Calculated properties

Cr at the (21-31) TB in hcp Ru (Ru substitutional site, 1.4 Å off the boundary plane, 1 solute/0.93 nm²) was studied in DFT (r2SCAN) (remark: this method missed its lab check), where its E_seg vs. substitutional solute in bulk Ru (E_seg < 0: segregation favored) equals -0.13 eV.